First-principles data

r2SCAN+rVV10 run on single Cd atom on freestanding 1H-WSe2 monolayer with one Se vacancy in the top Se layer, as adsorbed, incident from above, supercell with 80 atoms in the sheet finished: highest filled level relative to the vacuum (on the atom's side) = -4.68 eV, lowest empty level relative to the vacuum (on the atom's side) = -4.02 eV
HSE06+rVV10 on r2SCAN+rVV10 geometries run on 1H-MoS2 monolayer, free-standing, with two side-by-side S vacancies in the upper S plane and one V atom, as adsorbed, incident from above, supercell with 79 atoms in the sheet finished: highest filled level relative to the vacuum (on the atom's side) = -5.90 eV, lowest empty level relative to the vacuum (on the atom's side) = -4.54 eV